Simulation summary

mBEEF predicts that trigonal BaAl2H2 [P-3m1, no. 164] has a density of states within about 0.2 eV of the Fermi level of 0.043 states/eV per atom. r²SCAN predicts that orthorhombic Nb3MoC2N2 [Pmm2, no. 25] has a density of states within about 0.2 eV of the Fermi level of 0.418 states/eV per atom. MS-B86bl predicts that hexagonal SnAg4In3 [P-6m2, no. 187] (remark: doubtful) has a density of states within about 0.2 eV of the Fermi level of 0.438 states/eV per atom. PBEsol+D3(BJ) predicts that In3BP4 [Pmm2] (on the lattice of Ga3BP4) has a density of states within about 0.2 eV of the Fermi level of 0.040 states/eV per atom. GGA-PBEsol gives L21 MnNi2Sb a density of states within about 0.2 eV of the Fermi level of 0.554 states/eV per atom, a mean Fermi velocity of 4.552 10⁵ m/s, a spin polarisation near the Fermi level of -10.42 % and a largest spin moment on one atom of 3.521 μB. HSE predicts that tetragonal CuPO2 [I-42d, no. 122] (remark: doubtful: it relaxed to a cell whose proportions differ from the given one's by over 8%) has a density of states within about 0.2 eV of the Fermi level of 0.222 states/eV per atom. HSE predicts that Zr4CdGa [I422] (+2% uniaxial strain along [110], other dimensions held) has a density of states within about 0.2 eV of the Fermi level of 0.635 states/eV per atom, an energy relative to the unstrained cell of 4.671 meV/atom and a uniaxial stress, positive in tension of 3.356 GPa. HSE predicts that LaPdMnGe2 [I-4m2] (at 5 GPa) has a density of states within about 0.2 eV of the Fermi level of 0.231 states/eV per atom, a spin polarisation near the Fermi level of 15.86 % and a largest spin moment on one atom of 4.228 μB. HSE predicts that tetragonal VMo2 [I4/mmm, no. 139] has a density of states within about 0.2 eV of the Fermi level of 0.381 states/eV per atom and a mean Fermi velocity of 8.276 10⁵ m/s. r²SCAN gives rhombohedral CdZr2N [R-3m, no. 166] (on the lattice of MgZr2N) a density of states within about 0.2 eV of the Fermi level of 0.554 states/eV per atom, a mean Fermi velocity of 4.017 10⁵ m/s, a Drude plasma energy (mean over directions) of 4.034 eV, a Drude plasma energy (in the basal plane) of 4.253 eV, a Drude plasma energy (along c) of 3.553 eV and a resistivity times mean free path, ρλ (mean over directions) of 14.30 10⁻¹⁶ Ω m². PBEsol+SOC predicts that cubic EuAg5 [F-43m, no. 216] has a density of states within about 0.2 eV of the Fermi level of 1.145 states/eV per atom, a largest spin moment on one atom of 6.507 μB and a largest orbital moment on one atom, in size of 0.415 μB. LDA+SOC gives tetragonal FePdPt2 [P4/mmm, no. 123] (-0.75% uniaxial strain along [110]) a density of states within about 0.2 eV of the Fermi level of 1.210 states/eV per atom, a largest spin moment on one atom of 3.063 μB and a largest orbital moment on one atom, in size of 0.089 μB. GGA-PBEsol predicts that tetragonal CaLiBi [I4/mmm, no. 139] has a density of states within about 0.2 eV of the Fermi level of 0.303 states/eV per atom, a shear modulus (Hill average) of 19.45 GPa, a Young's modulus (Hill average) of 48.76 GPa, an elastic constant C11 of 61.08 GPa, an elastic constant C12 of 29.27 GPa and an elastic constant C13 of 11.49 GPa. GGA-PBEsol gives tetragonal ZnPbAs2 [I-42d, no. 122] a density of states within about 0.2 eV of the Fermi level of 0.070 states/eV per atom, a shear modulus (Hill average) of 25.86 GPa, a Young's modulus (Hill average) of 67.06 GPa, an elastic constant C11 of 76.22 GPa, an elastic constant C12 of 44.29 GPa and an elastic constant C13 of 43.56 GPa. optB86b-vdW gives tetragonal LaHf2Ni [P4/mmm, no. 123] a density of states within about 0.2 eV of the Fermi level of 1.222 states/eV per atom. vdW-DF3-opt2 gives Sc3PtNi2 [P4/mmm] a density of states within about 0.2 eV of the Fermi level of 0.607 states/eV per atom.